Simulation summary

[revPBE+D3(BJ)] InBi2SbS6 in Cm: calculated E_gap = 1.08 eV
[r2SCAN] Mo2TiSi6 in C222, (001)-oriented surface, film thickness 13.0 Å: surface energy σ = 2.17 J/m2
[PBE] Cd8SSeTe6 in Pmm2, neutral tellurium monovacancy (site 3 of 3), simulation box of 32 atoms: mean radial shift ⟨Δr⟩ of the defect's first neighbours (negative if inward) = -0.129 Å, greatest distance moved by any host atom = 0.883 Å
[LDA] Sn2CuAu in Pnnm, (010)-oriented surface, film thickness 14.4 Å: average distance from each atom to its closest neighbor = 2.630 Å, film thickness measured between the outermost atomic centers = 12.83 Å, shortest nearest-neighbor distance = 2.573 Å